Computed values

Formula	Method	Volume at 300 K with vibrations by r2SCAN [Å³ per atom]
elpasolite Rb2NaGaF6	r2SCAN, at 300 K with vibrations	15.14